Computed values

bare TiN(100), reaction CH3O3S* → CH3O2S* + O* at a full inhibitor layer of methanesulfonic acid (bound by MeSO3H → CH3SO3* + ½ H2; 5.6 per nm²), 1.78 nm² cell by r2SCAN+rVV10 (remark: this method missed its lab check on layers' densities and losses; the products may lie far above their lowest places) => reaction energy (to the adsorbed products) 1.74 eV
bare Cu(111), reaction [C6H6N]* + HfCp(OMe)3 → OMe* + [C6H6N]Hf(C5H5)(OMe)2 (HfCp(OMe)3 = (cyclopentadienyl)trimethoxohafnium) at a full inhibitor layer of aniline (bound by aniline → C6H6N* + ½ H2; 5.4 per nm²), 1.48 nm² cell, gas at 10 Pa by transition-state theory on r2SCAN+rVV10 (remark: not checked against measurements; a surface atom is drawn up, over an unknown barrier; no saddle was found; the products lie above the transition state; with estimated vibrations) => log10 of the reaction probability per collision (250 °C) -23.9
clean W(110) surface, reaction [C6H12BO2]* + Hf(NMe2)4 → NMe2* + [C6H12BO2]Hf(NMe2)3* (Hf(NMe2)4 = tetrakis(dimethylamido)hafnium) at a full inhibitor layer of pinacolborane (bound by HBpin → BC6H12O2* + ½ H2; 2.7 per nm²), in-plane cell area 1.48 nm² by r2SCAN+rVV10 (remark: not checked against measurements; from a constrained structure, not a true saddle) => transition-state energy (relative to the separated reactants) 3.94 eV, activation barrier (from the adsorbed state) 4.71 eV
bare Ru(0001), reaction [C4H9S]* + TiI4 → I* + [C4H9S]TiI3 at a full inhibitor layer of butanethiol (bound by BuSH → C4H9S* + ½ H2; 5.7 per nm²), 1.57 nm² cell, gas at 10 Pa by transition-state theory on optB88-vdW//r2SCAN+rVV10 (remark: not checked against measurements; a higher saddle may lie on the way; an inhibitor lifts off the surface, over an unknown barrier; from a constrained structure, not a true saddle; includes a rearrangement of the surface; the top may be a constrained point on the way into the layer; with estimated vibrations) => Arrhenius activation energy of the reaction from the adsorbed state (400 °C) 2.77 eV, log10 of the rate constant of the reaction from the adsorbed state in s⁻¹ (400 °C) -8.4, log10 of the reverse rate constant in s⁻¹ (400 °C) 1.7, log10 of the reaction probability per collision (400 °C) -20.0
a-SiO₂ with an OH site density of 4.1 sites/nm², reaction O-H* + RuCpEt(CO)2 → O-Ru(C5H5)(CO)2* + C2H6 (RuCpEt(CO)2 = dicarbonyl(cyclopentadienyl)(ethyl)ruthenium) at a full inhibitor layer of acetic acid (bound by AcOH + OH* → C2H3O2* + H2O; 3.4 per nm²), less one molecule per cell,, 1.45 nm² slab cell, gas phase at 10 Pa by transition-state theory on ωB97M-V//r2SCAN+rVV10 (remark: not checked against measurements; one patch of a glass that a learned potential made; the slab has a lower form; with estimated vibrations) => log10 of the net rate per site in s⁻¹, ignoring competing reactions (150 °C) -11.2, log10 of the net rate per site in s⁻¹, ignoring competing reactions (250 °C) -9.3, log10 of the net rate per site in s⁻¹, ignoring competing reactions (350 °C) -8.0
bare cubic TaN(100), distorted, reaction aniline → NHPh* + H* (by N-H scission, with the H going to the surface's N), in-plane cell area 1.54 nm² by rev-vdW-DF2//r2SCAN+rVV10 (remark: r2SCAN+rVV10 missed its lab check on barriers; a structure isn't fully relaxed; its electronic state is in doubt; the ideal slab's distortion is peculiar to this cell) => activation barrier (from the adsorbed state) 1.36 eV, transition-state energy (relative to the separated reactants) -0.77 eV
β-Si3N4(0001) with 6.0 OH and 6.0 NH per nm², carrying the product of Mo(cht)(CO)3 → Mo(cht)(CO)2* + CO, reaction Mo(cht)(CO)2* + H2 → Mo(cht)(CO)(H2)* + CO, 1.50 nm² slab cell, gas phase at 10 Pa by transition-state theory on ωB97M-V//r2SCAN+rVV10 (remark: not checked against measurements; a lower path may exist; the precursor's own reaction is doubtful; the slab has a lower form) => log10 of the rate constant of the reaction from the adsorbed state in s⁻¹ (250 °C) -3.3
clean TiSi₂(001) with the C54 structure, reaction [C2H3O2]* + Hf(NMe2)4 → NMe2* + [C2H3O2]Hf(NMe2)3* (Hf(NMe2)4 = tetrakis(dimethylamido)hafnium) at a full inhibitor layer of acetic acid (bound by AcOH → C2H3O2* + H*; 3.2 per nm²), 1.57 nm² slab cell, gas phase at 10 Pa by transition-state theory on optB88-vdW//r2SCAN+rVV10 (remark: not checked against measurements; from a constrained structure, not a true saddle; the slab has a lower form; with estimated vibrations) => log10 of the reverse rate constant in s⁻¹ (250 °C) 11.4